1. rhombohedral TiNb2C2 in R-3m, No. 166: r2SCAN ρ 6.83 g/cm³, energy above the lowest-energy combination of other phases -13 meV/atom, atomization energy per atom 7.31 eV atom⁻¹, density of states at the Fermi level 0.23 per eV per atom
2. orthorhombic ZrBi in Cmcm, No. 63: r2SCAN+rVV10 modulus of rigidity 55 GPa, E-modulus 138 GPa
3. Ti2GeSi3 in C2221, interstitial H: r2SCAN interstitial hydrogen binding energy -0.49 eV, ΔV on adding one H atom 2.5 Å3, change in total magnetization of the cell upon insertion of one H atom 0.00 μ_B
4. tetragonal Zn2SiTe4 in I-42m, No. 121: HSE06 magnetic moment 0.0 μB per atom
5. Zn2SiO4-III (210) surface in Pnma, No. 62: band alignment in G0W0 (on r2SCAN's bands) G0W0 ionization potential 9.55 eV, E_vac − E_CBM (G0W0, most stable face) 3.71 eV
6. orthorhombic CaPdSn in Pnma, No. 62: r2SCAN ρ 6.48 g/cm³, energy above the lowest-energy combination of other phases -42 meV/atom, atomization energy per atom 3.99 eV atom⁻¹, density of states at the Fermi level 0.37 per eV per atom
7. tetragonal K2TeBr2Cl4 (100) surface in I4/m, No. 87: r2SCAN+rVV10 specific surface energy 0.2 J/m²
8. CuGeAsSe in Pmn21, (010) surface: r2SCAN (remark: on (010), nearest to Se) dissociative adsorption barrier of gas-phase H2 (r2SCAN) 1.731 eV, dissociation barrier of adsorbed H2 (r2SCAN) 1.80 eV, r2SCAN transition-state energy for H2 dissociation 1.73 eV
9. cubic LiMgPtAl in F-43m, No. 216: r2SCAN modulus of rigidity 54 GPa, E-modulus 137 GPa
10. orthorhombic Ca7Pb3O2 (010) surface in Cmmm, No. 65: r2SCAN (remark: on (010), next to Ca and Pb) dissociative adsorption barrier of gas-phase N2 (r2SCAN) 1.23 eV, r2SCAN dissociative adsorption energy of N2 (adjacent fragments) -0.29 eV
11. cubic Ba3Nb4O12 in Im-3m, No. 229: r2SCAN+rVV10 modulus of rigidity 116 GPa, E-modulus 291 GPa
12. monoclinic Pb7Ti16O46(CO2) in C2/m, No. 12: B3LYP magnetic moment 0.0 μB per atom